First-principles data

Ni2SiO4 (Fd-3m), Ag substituting for Ni, 1 in 8 by PBEsol+SOC (remark: doubtful: the moment doesn't fit the electron count, so bands are partly filled on this k-mesh) → net spin magnetic moment per cell 14.41 μ_B, largest local magnetic moment (spin contribution) 1.556 μ_B, magnitude of the largest atomic orbital magnetic moment 0.146 μ_B